DFT results

PET-OMat-S+D3(BJ) (machine-learned potential) predicts that Mo4S5Se3 in P3m1 (+1.2% biaxial strain in the (0001) plane) has a strain energy of 3.858 meV/atom and a mean in-plane stress (negative in compression) of 2.792 GPa.